compound & system & theory & remark & result \\
\hline
one F atom on free-standing pristine monolayer 1H-MoS2 & at the transition state for passing through & rev-vdW-DF2 on r²SCAN+rVV10 geometries & bonds of the sheet break open & net spin magnetic moment μ$_{s}$ 1 μ_B \\
missing O atom with H added, near the boundary of amorphous ZrO$_{2}$ on amorphous Al$_{2}$O$_{3}$ & a-Al$_{2}$O$_{3}$ side of interface 1, d = 0.9 Å & hybrid DFT (HSE06) & one site in one model; the passivant doesn't stay bonded at the defect; its depth differs with its charge & total spin magnetisation in charge state +3 0.00 μ_B; nearest-neighbour distance of the H atom (H–O), q = +3 0.966 Å; intrinsic atomic orbital (IAO) partial charge of H in charge state +3 0.42 e \\